Calculated properties

| Crystal | Space group | System | Method | Remark | Result | measured |
|---|---|---|---|---|---|---|
| SrPd₂Si₂ | P4/nmm | - | MACE-MPA-0 (machine-learned potential) | - | G_H 35.60 GPa; VRH-averaged elastic modulus E 94.27 GPa; elastic stiffness coefficient c11 147.7 GPa; elastic stiffness coefficient c12 44.55 GPa; elastic stiffness coefficient c13 72.54 GPa; elastic stiffness coefficient c33 128.8 GPa | - |
| V₆CuTeSe | P-6 | - | SevenNet-l3i5 (machine-learned potential) | doubtful: it relaxed to a cell whose proportions differ from the given one's by over 8% | G_H 38.73 GPa; VRH-averaged elastic modulus E 107.1 GPa; elastic stiffness coefficient c11 214.1 GPa; elastic stiffness coefficient c12 161.4 GPa; elastic stiffness coefficient c13 115.3 GPa; elastic stiffness coefficient c33 182.4 GPa | - |
| SiSn | P-4m2 | - | PET-OMat-S (machine-learned potential) | - | G_H 28.61 GPa; VRH-averaged elastic modulus E 72.71 GPa; elastic stiffness coefficient c11 96.86 GPa; elastic stiffness coefficient c12 24.29 GPa; elastic stiffness coefficient c13 38.43 GPa; elastic stiffness coefficient c33 79.66 GPa | - |
| NiNb₄ | C2/m | - | MACE-MPA-0 (machine-learned potential) | - | G_H 38.86 GPa; VRH-averaged elastic modulus E 108.8 GPa; Poisson's ratio ν_H in the Hill approximation 0.400; polycrystalline longitudinal sound velocity 5.251 km/s; S-wave velocity of the polycrystalline material 2.141 km/s; Debye temperature (elastic) 281.4 K | - |
| Fe9Co2Pd | P4/mmm | - | EAM (force field) | - | G_H 73.10 GPa; VRH-averaged elastic modulus E 193.3 GPa; elastic stiffness coefficient c11 314.6 GPa; elastic stiffness coefficient c12 79.07 GPa; elastic stiffness coefficient c13 156.5 GPa; elastic stiffness coefficient c33 220.5 GPa | - |
| BaGa₂GeO₆ | R-3 | - | DFT-r2SCAN | - | G_H 52.34 GPa; VRH-averaged elastic modulus E 136.6 GPa; elastic stiffness coefficient c11 276.3 GPa; elastic stiffness coefficient c12 92.18 GPa; elastic stiffness coefficient c13 39.04 GPa | - |
| Ir₃Rh₃Pt₂Al₈ | C2/m | - | PET-MAD-S 1.6 (machine-learned potential) | doubtful: it relaxed to a cell whose proportions differ from the given one's by over 8% | G_H 69.71 GPa; VRH-averaged elastic modulus E 185.2 GPa; energy per atom referenced to the Fmm2-ordered phase with 57% unlike pairs -1.803 meV atom⁻¹; Poisson's ratio ν_H in the Hill approximation 0.328; polycrystalline longitudinal sound velocity 4.906 km/s; S-wave velocity of the polycrystalline material 2.480 km/s | - |
| Pt3AuBi8 | R-3 | - | PET-MAD-S 1.6 (machine-learned potential) | - | G_H 28.05 GPa; VRH-averaged elastic modulus E 75.59 GPa; elastic stiffness coefficient c11 116.9 GPa; elastic stiffness coefficient c12 61.83 GPa; elastic stiffness coefficient c13 66.27 GPa; elastic stiffness coefficient c33 122.2 GPa | - |
| K2YBiS4 | P2/m | - | AM05 | - | G_H 26.14 GPa; VRH-averaged elastic modulus E 64.90 GPa; Poisson's ratio ν_H in the Hill approximation 0.241; polycrystalline longitudinal sound velocity 4.405 km/s; S-wave velocity of the polycrystalline material 2.573 km/s | - |
| IrS₂ | Pa-3 | - | PET-MAD-S 1.6 (machine-learned potential) | - | G_H 86.42 GPa; VRH-averaged elastic modulus E 216.3 GPa; elastic stiffness coefficient c11 267.5 GPa; elastic stiffness coefficient c12 84.17 GPa; elastic stiffness coefficient c44 83.09 GPa; Poisson's ratio ν_H in the Hill approximation 0.252 | - |
| BaSiOSe2 | P212121 | on the lattice of SrSiOSe2 | DFT-r2SCAN | - | G_H 21.89 GPa; VRH-averaged elastic modulus E 57.03 GPa; Poisson's ratio ν_H in the Hill approximation 0.302; polycrystalline longitudinal sound velocity 4.033 km/s; S-wave velocity of the polycrystalline material 2.146 km/s | - |
| Nb₃V | Cmcm | - | SevenNet-0 (machine-learned potential) | - | G_H 21.74 GPa; VRH-averaged elastic modulus E 62.59 GPa; Poisson's ratio ν_H in the Hill approximation 0.439; polycrystalline longitudinal sound velocity 5.039 km/s; S-wave velocity of the polycrystalline material 1.657 km/s; Debye temperature (elastic) 217.2 K | Nb0.75V0.25 (alloy, Im-3m): Debye temperature = 278 K (calorimetric) |